First-principles data

We ran r2SCAN on Al<sub>4</sub>Co<sub>4</sub>SiGe (space group C2/m) and found that its DOS within ~0.4 eV of E<sub>F</sub> is 0.574 states/eV per atom, its maximum phonon frequency at Γ (simulation cell) is 400.0 cm⁻¹ and its ΔH<sub>mix</sub> relative to Co<sub>2</sub>Al<sub>2</sub>Si (P-3m1) and Co<sub>2</sub>Al<sub>2</sub>Ge (P-3m1) is 1.482 meV atom⁻¹.

We ran PBEsol on Ca2RhNiZn (space group Imm2) and found that its lowest optical phonon frequency at Γ (imaginary shown as negative) is 111.4 cm⁻¹.

We ran rigid-ion Morse (force field) on ZnMgO<sub>2</sub> (space group R3m) (+1% biaxial strain in the (0001) plane) and found that its total energy per atom referenced to zero strain is 1.712 meV atom⁻¹ and its avg. in-plane stress (+ = tension) is 2.286 GPa.

We ran r2SCAN on D019 Co<sub>3</sub>Mo and found that its lowest optical phonon frequency at Γ (imaginary shown as negative) is 130.3 cm⁻¹.

When V3Si2 (space group P4/mbm) is calculated with HSE06, the theoretical band gap E<sub>g</sub> is 0.00 eV.

We ran r2SCAN on TiHf<sub>4</sub>Sc (space group Amm2) (+1.2% biaxial strain in the (100) plane) and found that its a is 4.929 Å, its unit cell dimension b is 9.638 Å, its lattice constant c is 5.567 Å, its mass density is 10.13 g/cm^3, its mean nearest-neighbour distance is 3.064 Å and its shortest Hf–neighbor distance in the first coordination shell is 3.041 Å.

When WBi<sub>2</sub>O<sub>6</sub> (space group Aea2) (-2.25% uniaxial strain along [010], other dimensions held) is calculated with r2SCAN (remark: doubtful: two programs disagree under PBEsol), the shortest O–neighbor distance in the first coordination shell is 1.793 Å.

We ran r2SCAN on TiHfZnMgN<sub>4</sub> (space group P2/m) (remark: doubtful: two programs disagree under PBEsol) and found that its hole eff. mass (directional harmonic avg.) is 0.787 m0.

We ran PBEsol on In<sub>5</sub>P<sub>2</sub>As<sub>3</sub> (space group Cm) (at 6 GPa) and found that its lowest optical phonon frequency at Γ (imaginary shown as negative) is 38.80 cm⁻¹.

When PtCu<sub>3</sub> (space group Pmm2) is calculated with HSE06, the DOS within ~0.2 eV of E<sub>F</sub> is 0.233 states/eV per atom and the mean magnitude of the group velocity on the Fermi surface is 8.459 10⁵ m/s.

We ran r2SCAN on CuYGe (space group P63mc) (remark: doubtful; without LO-TO splitting) and found that its highest optical phonon frequency at Γ is 241 cm⁻¹.

When IrDySi<sub>3</sub> (space group I4mm) is calculated with r2SCAN, the V/N is 17.1 Å^3/atom.

When PbHf<sub>3</sub>C (space group Cmcm) is calculated with PBEsol, the θ<sub>D</sub> from the mean sound velocity is 285.3 K.

When GaZn<sub>2</sub>La<sub>3</sub> (space group P4/mmm) is calculated with HSE06, the DOS within ~0.2 eV of E<sub>F</sub> is 0.906 states/eV per atom, the G<sub>Hill</sub> is 25.75 GPa, the VRH Young's modulus is 65.59 GPa, the elastic stiffness coefficient c<sub>11</sub> is 69.92 GPa, the elastic stiffness coefficient c<sub>12</sub> is 38.73 GPa and the elastic stiffness coefficient c<sub>13</sub> is 35.93 GPa.

When BaSrO2 (space group P4/mmm) is calculated with r2SCAN+D3(BJ), the relative permittivity ε<sub>r</sub> (electronic contribution, averaged over directions) is 3.721, the n<sub>avg</sub> (long-wavelength limit, mean over directions) is 1.929 and the Δn (n<sub>e</sub> − n<sub>o</sub>) is -0.001.

When NiZr<sub>3</sub>O (space group Cmcm) (-0.75% biaxial strain in the (010) plane) is calculated with PET-OMAD-S (machine-learned potential), the V/N is 15.5 Å^3/atom.

When HgCs<sub>4</sub>P<sub>2</sub> (space group R-3m) is calculated with PBEsol, the theoretical E<sub>g</sub>^dir is 1.141 eV.

When LuTi2Ga4 (space group I4/mmm) is calculated with PET-OMAD-S (machine-learned potential), the lowest optical phonon frequency at Γ (imaginary shown as negative) is 63.46 cm⁻¹.

When BaS<sub>2</sub>O<sub>6</sub> (space group R3) is calculated with r2SCAN+D3(BJ) (remark: doubtful), the V/N is 19.4 Å^3/atom.

When Ti3NbCN3 (space group P4/mmm) is calculated with r2SCAN, the DOS within ~0.2 eV of E<sub>F</sub> is 0.387 states/eV per atom.

We ran PBEsol on Ir<sub>7</sub>Co (space group Fm-3m) and found that its DOS within ~0.2 eV of E<sub>F</sub> is 1.194 states/eV per atom, its near-E<sub>F</sub> spin polarization is 16.45 % and its largest local magnetic moment (spin contribution) is 1.525 μ_B.

We ran r2SCAN on ZnRhCa (space group Imma) and found that its V/N is 17.9 Å^3/atom.

When Hg<sub>4</sub>ZnS<sub>2</sub>Te<sub>3</sub> (space group R3m) is calculated with Stillinger-Weber (force field), the V/N is 28.9 Å^3/atom.

We ran PBEsol on SrF<sub>2</sub> (space group P-62m) (on the lattice of BaF2) (remark: without LO-TO splitting) and found that its highest optical phonon frequency at Γ is 291 cm⁻¹. As measured, unstrained SrF2 (fluorite, Fm-3m) has a highest zone-centre phonon of 383 cm⁻¹ (300 K).